DFT results

With GGA-PBE, we obtain for the intermetallic ScZn₃ (0001) surface (#194) (4.3 Å film) a density of states within about 0.2 eV of the Fermi energy of 1.074 states/eV per atom.